Simulation summary

We ran RPBE on a single Rh adatom at an A-type step on Rh(111) with 50% Sb in the edge row, at every other site (remark: the same calculation in r2SCAN+rVV10 missed its lab check on barriers; the adatom is metastable, as it's lower once it enters or rearranges the surface; the added element's arrangement is assumed) and found that its activation energy for adatom hopping on the upper terrace is 0.138 eV, its Ea for hopping along the step foot is 0.576 eV, its step-edge crossing barrier for a downward hop, referenced to the adatom at the upper edge is 0.761 eV, its EES (hopping), descent saddle relative to terrace saddle is 0.672 eV, its interlayer diffusion barrier by the exchange (push-out) mechanism, from the upper step edge is 0.006 eV and its ES barrier for descent by exchange, E_saddle(step) − E_saddle(terrace) is -0.082 eV. We ran DFT (PBEsol) on a single Cu adatom at a B step (with a triangular microfacet), with Bi in every second site of its edge, of Cu(111) (remark: the same calculation in r2SCAN+rVV10 missed its lab check on barriers; the adatom is metastable, as it's lower once it enters or rearranges the surface; it may sink or react before it hops; the added element's arrangement is assumed) and found that its activation energy for adatom hopping on the upper terrace is 0.066 eV, its step-edge crossing barrier for a downward hop, referenced to the adatom at the upper edge is 1.205 eV, its EES (hopping), descent saddle relative to terrace saddle is 1.139 eV, its interlayer diffusion barrier by the exchange (push-out) mechanism, from the upper step edge is 0.213 eV and its ES barrier for descent by exchange, E_saddle(step) − E_saddle(terrace) is 0.147 eV.